r2SCAN+rVV10 gives a freestanding HfO₂ membrane with (001) faces and 6 cation layers, derived from the polar oIII polymorph (Pca2_1) (polar axis c, with 2 × (O added as a peroxide) on each face per 26 Å² cell, faces named by its polarization as cut) (remark: not checked against measurements; the film left that phase as it relaxed, and what it became depends on the search) a surface excess stress per side of the slab, parallel to the 5.01 Å cell axis (negative if compressive) of -3.50 N/m, an excess in-plane normal force per unit width per face perpendicular to the 5.01 Å cell edge (positive in tension) of 2.92 N/m and a magnitude of the excess shear stress per face along the 5.01 Å cell edge of 2.50 N/m.